Calculated properties

With r2SCAN+rVV10 with HSE06 band edges, we obtain for Pnma SrNbO3(101) on Fm-3m SrO(100) (remark: this method failed a lab check: a barrier's change between two metals on one substrate) an electron barrier of 0.691 eV and a hole barrier of 4.08 eV. Calculations on Cu (111)/BaZrO₃ (100) with r2SCAN+rVV10 with HSE06 band edges (remark: this method failed a lab check: a barrier's change between two metals on one substrate) yield an electron barrier of 1.46 eV and a hole barrier of 3.21 eV. Calculations on MoSi₂N₄ monolayer supported on Cu (111) with r2SCAN+rVV10 with HSE06 band edges (remark: this method failed a lab check: a barrier's change between two contacts, against spectra) yield an electron barrier of 0.616 eV and a hole barrier of 1.76 eV. With r2SCAN+rVV10 with HSE06 band edges, we obtain for arsenene monolayer supported on TaN (110) (remark: the sheet didn't stay whole; this method failed a lab check: a barrier's change between two contacts, against spectra) an electron barrier of 1.16 eV and a hole barrier of 0.947 eV. With r2SCAN+rVV10 with HSE06 band edges, we obtain for monolayer SnSe on NbN(100) (remark: the sheet didn't stay whole; this method failed a lab check: a barrier's change between two contacts, against spectra) an electron barrier of 0.200 eV and a hole barrier of 1.35 eV. Calculations on Cmcm YGe3(010) on Fm-3m MgO(100), fit 2 with r2SCAN+rVV10 with HSE06 band edges (remark: this method failed a lab check: a barrier's change between two metals on one substrate) yield an electron barrier of 1.57 eV and a hole barrier of 5.12 eV. With r2SCAN+rVV10 with HSE06 band edges, we obtain for VH₂ (111)/Li₃Sb (111) (remark: this method failed a lab check: a barrier's change between two metals on one substrate) an electron barrier of 0.982 eV and a hole barrier of 0.0467 eV. Calculations on TiSi₂ (111) [Fddd]/ZnSb₂O₆ (100) with r2SCAN+rVV10 with HSE06 band edges (remark: this method failed a lab check: a barrier's change between two metals on one substrate) yield an electron barrier of -0.523 eV and a hole barrier of 3.34 eV.